Computed values

Within HSE06 on r2SCAN geometries, a Ga atom (bonded to 5 O; 2.95 Å from the defect) at interstitial H (charge -1; as a hydroxyl; nearest metals Ga at 2.4 Å, Ga at 2.4 Å, Ga at 2.8 Å, Ga at 3.0 Å and Ga at 3.3 Å) in amorphous-phase Ga2O3 (remark: such values missed their lab check; a learned potential made the glass; metals trap two of the electrons, and in HSE06 such forms are almost never as stable as charge +1; includes a lasting rearrangement of the glass) is found to have a C_Q (e²qQ/h) of ⁷¹Ga of 21.5 MHz. Within ωB97M-V//ωB97X-D3(BJ), the gas-phase dissociative ionization e⁻ + CFClBrI → CFClBr + I⁺ + 2 e⁻ is found to have a thermochemical onset at 0 K of 12.14 eV. the reaction Al(CH3)F2* → Al(CH3)F* + F* on Al-terminated Al3Ta(110) was studied in rev-vdW-DF2, where its Al-F bond length in the transition state (breaking bond) equals 2.66 Å, its ν‡ (magnitude of the imaginary frequency, fixed slab) equals 106 cm⁻¹ and its change in forward activation energy on including zero-point energy equals -0.02 eV. Within rev-vdW-DF2, N_ad on the (111) face of Cu (2.0 N/nm², most stable site) is found to have a frozen-host frequency of the lowest-lying of the three vibrational modes of the nitrogen atom of 448 cm⁻¹, a middle of three vibrational eigenfrequencies with only the N atom free to move of 453 cm⁻¹ and a highest of the three vibrational frequencies of N (host atoms fixed) of 476 cm⁻¹. He interstitial at the (111) intrinsic stacking fault in metallic rhodium (Fm-3m, no. 225) was studied in DFT-r2SCAN, where its Bader charge of He at the lowest-energy site in the fault equals -0.09 e, its d_min(He–X) at the minimum-energy site in the fault, X = any neighbouring atom equals 1.795 Å, its QTAIM charge of He at a site remote from the fault equals -0.09 e, its shortest bond length of He in the bulk-like region away from the fault equals 1.79 Å and its V_rel (far from the fault) equals 7.6 Å^3. Within r2SCAN+rVV10, AlCl3 adsorbed on bare α-quartz SiO2(0001), closed by siloxane bridges (coverage 0.70 per nm², intact) is found to have an adsorbate charge state from Bader charge analysis (net charge, electron gain negative) of 0.03 e and a VL shift upon adsorption of 0.84 eV. Within DFT-r2SCAN, an In atom (bonded to 5 O; 3.67 Å from the defect) at an O vacancy holding two H (charge +2; as one H on metal and a hydroxyl; the missing O was bonded to 2 In, 1 Ga and 1 Zn; nearest metals In at 2.1 Å, Zn at 2.2 Å, In at 2.2 Å, Ga at 2.4 Å and Ga at 3.7 Å) in In-Ga-Zn oxide (amorphous, 10:1:1 metal atomic ratio) (remark: not checked against measurements; a learned potential made the glass; without the cell's charged background, about 0.2 eV higher per unit of positive charge; with the core hole its sign may differ) is found to have an initial-state In 1s core-level shift (CLS) from the mean In binding energy in the defect-free film of 0.25 eV and a change in the atom's initial-state In 1s binding energy on introducing the defect of 0.04 eV. The As interstitial (As(i)) in germanium (BTE-RTA, T = 300 K, q = -1, n_def = 1e20 cm⁻³, carrier-phonon scattering not included) was studied in r2SCAN + T-matrix and Boltzmann transport (remark: this method missed its lab check on dopants that give free carriers; rough, as an atom is too loosely held to be harmonic), where its phonon frequency at 50% cumulative lattice thermal conductivity equals 0.86 THz and its phonon mean free path Λ corresponding to a normalized cumulative thermal conductivity of 50% equals 870 nm. an isolated slab with 5 metal-atom layers built from bulk P21/c Hf0.5Zr0.5O2 in the (-111) orientation (44 Å² in-plane cell with alternate Hf and Zr layers, 4 O removed and 4 NH substituted at each of the two surfaces) was studied in r2SCAN+rVV10 (remark: not checked against measurements; sensitive to the arrangement of H), where its relative change in interlayer spacing from the bulk value for cation layers 1 and 2 (layer 1 at the face with the higher vacuum level) equals -0.6 %, its relative change in interlayer spacing from the bulk value for cation layers 2 and 3 (layer 1 at the face with the higher vacuum level) equals 0.5 %, its relative change in interlayer spacing from the bulk value for cation layers 3 and 4 (layer 1 at the face with the higher vacuum level) equals 0.3 % and its relative change in interlayer spacing from the bulk value for cation layers 4 and 5 (layer 1 at the face with the higher vacuum level) equals -0.7 %. An O atom (bonded to 1 In and 3 Zn at 1.98 to 2.15 Å) in amorphous In-Ga-Zn oxide (In:Ga:Zn = 5:1:6) (defect-free, quenched sample 2) was studied in HSE06 on r2SCAN geometries (remark: such values missed their lab check; a learned potential made the glass), where its oxygen-17 quadrupolar coupling C_Q equals 1.11 MHz. The K interstitial (K(i)) in tungstic oxide (P2_1/c, no. 14) (growth conditions chosen to minimise the dopant's formation energy, K chemical potential -3.17 eV referenced to the element) was studied in r2SCAN with HSE06 band edges (remark: a lower state may be missing; not checked against measurements), where its formation energy at the VBM for charge state +1 equals -1.61 eV and its formation energy with the Fermi level at midgap equals -0.06 eV. Within HSE06 on r2SCAN geometries, an O atom (bonded to 3 In and 1 Ga at 1.85 to 2.34 Å) in amorphous In-Ga-Zn oxide (In:Ga:Zn = 4:1:1) (defect-free, quenched sample 1) (remark: such values missed their lab check; a learned potential made the glass) is found to have an oxygen-17 quadrupolar coupling C_Q of -2.58 MHz. Within r2SCAN+rVV10, the reaction C3H8(g) → CH(CH3)2* + H* (dissociative adsorption; CH(CH3)2 goes to the Si atom and H to the C atom) at an atom of a step's edge and a top atom bonded to it (bare Si and bare C) on otherwise H-covered 4H-SiC(000-1) with bilayer steps (2.62 nm² cell) (remark: not checked against measurements) is found to have an adsorption energy before reaction, E(adsorbed) − E(separated) of -0.38 eV and a reaction energy relative to the separated reactants of -2.24 eV. interstitial oxygen in amorphous InGaZnO4 (at a site where it rests at charge 0 as a peroxide ion, with O bonded to Zn at 1.97 Å, Zn at 2.02 Å, In at 2.52 Å, and O bonded to Ga at 1.92 Å, In at 2.23 Å, Fermi level at the conduction band minimum, against ½O2) was studied in DFT-HSE06 (remark: a learned potential made the glass; not checked against measurements, and a related check on crystals missed; a single hole may be bound too weakly; one site in one model; a lower form of another sort isn't counted), where its defect formation energy E^f[X^q] for q = -1 equals 0.62 eV. Within ωB97M-V//ωB97X-D3(BJ), the gas-phase ion-pair formation e⁻ + GeH2Br2 → GeH2Br⁺ + Br⁻ + e⁻ (remark: not checked against measurements) is found to have a thermochemical onset at 0 K of 7.95 eV. The reaction C3H4F3S* → C3H3F3 + S* + H* at a full inhibitor layer of CF3C2H4SH (bound by CF3C2H4SH + NH2* → C3H4SF3* + NH3; 3.4 per nm²) on NH2/NH-terminated amorphous Si3N4 (4.3 NH2/nm², 4.3 NH/nm²) (cell footprint 1.16 nm²) was studied in ωB97M-V//r2SCAN+rVV10 (remark: r2SCAN+rVV10 missed its lab check on layers' densities and losses; its edge-sharing tetrahedra may be unusually reactive; one patch of a glass that a learned potential made; the slab has a lower form), where its energy barrier equals 2.35 eV, its reaction energy ΔE, products in the adsorbed state equals 1.12 eV, its ΔE_rxn to the separated products equals 1.63 eV and its ΔE_des (gaseous product) equals 0.51 eV.